Calculated properties

| crystal | symmetry | theory | result |
|---|---|---|---|
| Ca3Zn2O5 | R-3m | DFT-r2SCAN | volume 12 Å³ per atom |
| ZrV2S5 | P-1 | r²SCAN+rVV10 | density 3.82 g/cm³; energy above competing phases 75 meV/atom; cohesive energy 5.29 eV/atom; states at Fermi level 0.17 per eV per atom |
| Sr7Ga4TiTa4O24 | R3 | DFT-r2SCAN | energy of formation -3.0 eV per atom |
| Hf5NbC6 | C2/m | r²SCAN+DMFT at 600 K with a fixed double counting | magnetic ions' share of the states at the poorer edge of the gap by DMFT, taken as 0 if there is no gap or a wide band sets it 0.00 % |
| InAlNbSe5 | C2 | r²SCAN+rVV10 | density 5.00 g/cm³; energy above competing phases 52 meV/atom; cohesive energy 4.19 eV/atom; states at Fermi level 0.22 per eV per atom |
| Zn2Ti2O5 | P2/m | r²SCAN+U | calculated band gap 0.0 eV |
| TaNb3Be4B4 (100) | P4_2cm | DFT-r2SCAN | surface energy 3.6 J/m² |
| La2Zn3P4 | P2_1/m | r²SCAN+rVV10 | energy of formation -1.0 eV per atom |